DFT results

Q: What does r2SCAN meta-GGA give for an O atom (bonded to 2 Ga and 2 Zn at 1.91 to 2.10 Å) in amorphous InGaZnO4 of low density (4.75 g/cm³) (defect-free, quenched sample 5) (remark: such values missed their lab check; a learned potential made the glass)?
A: The ¹⁷O quadrupolar coupling constant C_Q is -2.98 MHz and the asymmetry η_Q of the quadrupole coupling tensor is 0.83.